Simulation summary

| compound | space group | system | theory | workfunction [eV] |
|---|---|---|---|---|
| (010)-oriented Ta3W2Mo surface | No. 65 | 6.8 Å slab | HSE06 | 4.87 |
| (010)-oriented TaPd2 surface | No. 71 | 7.7 Å slab | HSE06 | 4.42 |
| (11-20)-oriented AuInSb surface | No. 156 | 10.1 Å slab | HSE06 | 4.50 |
| CdNiF4 | - | thin (010)-oriented layer, thickness ≈ 10 Å, indexed as {110} in the underlying tetragonal cell, Br substituted for the outermost F | LDA | 5.46 |
| (110)-oriented HfTi2AlN surface | No. 63 | 6.0 Å slab | r2SCAN+SOC | 3.56 |
| PdAl | - | (110) film, about 10 Å thick | PBEsol | 4.61 |
| (010)-oriented PdAuAg4 surface | No. 12 | 8.1 Å slab | optPBE-vdW | 4.70 |
| Sr2MgAu | - | (110) film, about 8 Å thick (on the ordered crystal's own axes), with Ag for the outermost Au | r2SCAN | 2.56 |
| (100)-oriented CoGa2 surface | No. 139 | 5.9 Å slab | HSE06 | 4.51 |
| (10-10)-oriented Ca2Pd6Ge3 surface | No. 189 | 12.6 Å slab | WC | 3.38 |
| (100)-oriented Ti3In surface | No. 139 | 4.0 Å slab | LDA | 3.97 |
| MnNb2S6 | - | 2D sheet | MS0 | 5.91 |